* ordered Pt₂Ge₀.₂Si₀.₈ in #12: MS1 calculated Eg 0.0 eV
* As4 Ge1 Sn1 Zn2(100) slab in #82, 8.6 Å film: HSEsol (remark: doubtful: it includes the strain energy of another functional's geometry) surface formation energy 1.0 J m-2
* Bi1 In1 N2 Sc4(112̄0) slab in #187, 6.6 Å film: DFT-r2SCAN mean nearest-neighbor separation 2.336 Å, height difference between the highest and lowest nuclei in the film 6.177 Å, closest atom–atom distance 2.053 Å
* Cs5 F4 H1(110) slab in #87, 13.4 Å film: DFT-HSE06 surface formation energy 0.2 J m-2
* Lu3Te2SeH3 in R32: SCAN+rVV10 directionally averaged hole effective mass (harmonic mean) 0.177 mₑ, ΔH_mix relative to LuTeH (P6̄m2) and LuSeH (P6̄m2) 24.69 meV per atom
* Pt4 S1 Se5 Te2 in #1, neutral Pt-on-Te antisite defect (PtTe) (site 1 of 2), 24-atom cell, from the pure elements: DFT-HSE06 (remark: doubtful: it includes the strain energy of another functional's geometry) formation energy E_f 1.1 eV
* L12 Pt₃Sn in #221, Cd-on-Pt substitution (CdPt), 1 in 24: DFT-PBEsol substitution energy E_sub 0.6 eV
* Au1 Bi2 Cu3 Sn2(112̄0) slab in #156, 8.6 Å film: EV93 work function 3.8 eV
* Mg1 N2 Zr1(110) slab in #141, 11.0 Å film: DFT-HSE06 surface formation energy 2.8 J m-2
* Cd1 Cu2 Ge1 S1 Se3 in #8: r2SCAN+D3(BJ) average electron effective mass 0.07 mₑ
* Fe1 P1 Ti1 in #189: rSCAN (remark: doubtful: it includes the strain energy of another functional's geometry) E_f -1.0 eV per atom
* Cu2 Ge3 Sr3(010) slab in #63, 11.4 Å film: AM05 electronic DOS in a window of about ±0.2 eV centered on the Fermi energy 0.717 states/eV per atom